compound  symmetry  method  remark  result
NiSi2  Fm-3m  PBEsol + defect scattering theory  not checked against measurements; the real crystal may never be dilute in its defects  residual resistivity per at.% of excess Si (dilute limit, with Ni vacancy as the compensating defect) 22.6 μΩ cm
CaSi  Cmcm  RPBE + defect scattering theory  not checked against measurements; this defect holds the excess only below a site fraction of about 2e-04 at 400 °C  residual resistivity per at.% of excess Si (dilute limit, with Ca vacancy as the compensating defect) 57.0 μΩ cm
PdSi  Pnma  RPBE + defect scattering theory  not checked against measurements; this defect holds the excess only below a site fraction of about 5e-03 at 400 °C  residual resistivity per at.% of excess Si (dilute limit, with Pd vacancy as the compensating defect) 35.6 μΩ cm
ScSi  Cmcm  PBEsol + defect scattering theory  not checked against measurements; this defect holds the excess only above a site fraction of about 5e-15 at 400 °C  residual resistivity per at.% of excess Si (dilute limit, with off-center Si on Sc's site as the compensating defect) 37.0 μΩ cm